Q: What does PBE+U give for Cr₄Mn₃O₁₂Pb (space group Im-3)?
A: The formation energy is -2.10 eV atom⁻¹.

Q: What does GFN1-xTB (tight binding) give for Cu₇Ni (space group Fm-3m) (under biaxial strain of -1.6% in the (001) plane)?
A: The volume is 13.5 Å³/atom.